| Formula | Space group | Theory | Result |
|---|---|---|---|
| Ca₃LaMg₄ | P4/mmm | r2SCAN meta-GGA | unscreened Drude plasma energy 3.72 eV; minimum Drude plasma frequency over polarization directions 2.98 eV; lowest plasmon energy ħω_pl 9.94 eV; negative of the ratio of the real to the imaginary part of the permittivity at 633 nm 0.70; absorptance averaged over the solar spectrum in the opaque limit 34 %; luminous transmittance of a 10 nm thick film 39 % |
| YZrB₄ | Immm | r2SCAN meta-GGA | unscreened Drude plasma energy 4.99 eV; minimum Drude plasma frequency over polarization directions 4.88 eV; lowest plasmon energy ħω_pl 19.15 eV; absorptance averaged over the solar spectrum in the opaque limit 52 %; luminous transmittance of a 10 nm thick film 30 %; hyperbolic spectral bandwidth Δ(ħω) 0.00 eV |
| SrLa₂Sn₂ | P4/mbm | r2SCAN meta-GGA | unscreened Drude plasma energy 1.75 eV; minimum Drude plasma frequency over polarization directions 1.63 eV; lowest plasmon energy ħω_pl 11.97 eV; absorptance averaged over the solar spectrum in the opaque limit 53 %; luminous transmittance of a 10 nm thick film 28 %; hyperbolic spectral bandwidth Δ(ħω) 0.00 eV |
| Tb₂Rh₃Si₅ | C2/c | r2SCAN meta-GGA | unscreened Drude plasma energy 2.33 eV; minimum Drude plasma frequency over polarization directions 2.18 eV; lowest plasmon energy ħω_pl 18.90 eV; absorptance averaged over the solar spectrum in the opaque limit 49 %; luminous transmittance of a 10 nm thick film 30 %; hyperbolic spectral bandwidth Δ(ħω) 0.00 eV |
| Mg₃NiRh₂Zn₃ | P6̄2m | r2SCAN meta-GGA | unscreened Drude plasma energy 5.31 eV; minimum Drude plasma frequency over polarization directions 4.30 eV; lowest plasmon energy ħω_pl 13.44 eV; negative of the ratio of the real to the imaginary part of the permittivity at 633 nm 0.52; absorptance averaged over the solar spectrum in the opaque limit 34 %; luminous transmittance of a 10 nm thick film 29 % |
| CaTaVIr₂ | I4̄m2 | r2SCAN meta-GGA | unscreened Drude plasma energy 3.29 eV; lowest plasmon energy ħω_pl 13.75 eV; absorptance averaged over the solar spectrum in the opaque limit 49 %; luminous transmittance of a 10 nm thick film 30 %; hyperbolic spectral bandwidth Δ(ħω) 0.00 eV; interband ε_2 averaged over 800–2500 nm 32 |
| Ti₅NbSn₂ | P4̄m2 | r2SCAN meta-GGA | unscreened Drude plasma energy 2.70 eV; lowest plasmon energy ħω_pl 16.97 eV; negative of the ratio of the real to the imaginary part of the permittivity at 633 nm 0.05; absorptance averaged over the solar spectrum in the opaque limit 42 %; luminous transmittance of a 10 nm thick film 23 %; hyperbolic spectral bandwidth Δ(ħω) 0.00 eV |
| NiCuAl | Pnma | r2SCAN meta-GGA | unscreened Drude plasma energy 5.79 eV; minimum Drude plasma frequency over polarization directions 4.70 eV; lowest plasmon energy ħω_pl 17.12 eV; negative of the ratio of the real to the imaginary part of the permittivity at 633 nm 0.34; absorptance averaged over the solar spectrum in the opaque limit 36 %; luminous transmittance of a 10 nm thick film 30 % |
| Hf3Zr2NbN6 | C2/m | r2SCAN meta-GGA | unscreened Drude plasma energy 5.84 eV; minimum Drude plasma frequency over polarization directions 5.07 eV; lowest plasmon energy ħω_pl 3.59 eV; photon-energy span of the clear window above the plasmon 0.00 eV; negative of the ratio of the real to the imaginary part of the permittivity at 633 nm 2.3; absorptance averaged over the solar spectrum in the opaque limit 20 % |
| V4SiC3 | P63/mmc | r2SCAN meta-GGA | unscreened Drude plasma energy 3.74 eV; minimum Drude plasma frequency over polarization directions 3.55 eV; lowest plasmon energy ħω_pl 13.27 eV; absorptance averaged over the solar spectrum in the opaque limit 42 %; luminous transmittance of a 10 nm thick film 26 %; hyperbolic spectral bandwidth Δ(ħω) 0.00 eV |
| Ca₂CuAg | P4/mmm | r2SCAN meta-GGA | unscreened Drude plasma energy 6.24 eV; minimum Drude plasma frequency over polarization directions 6.16 eV; lowest plasmon energy ħω_pl 10.46 eV; negative of the ratio of the real to the imaginary part of the permittivity at 633 nm 0.88; absorptance averaged over the solar spectrum in the opaque limit 31 %; luminous transmittance of a 10 nm thick film 50 % |
| Y₂CoAl₄Si₂ | I4/mmm | r2SCAN meta-GGA | unscreened Drude plasma energy 3.13 eV; minimum Drude plasma frequency over polarization directions 1.67 eV; lowest plasmon energy ħω_pl 15.94 eV; absorptance averaged over the solar spectrum in the opaque limit 51 %; luminous transmittance of a 10 nm thick film 27 %; hyperbolic spectral bandwidth Δ(ħω) 0.13 eV |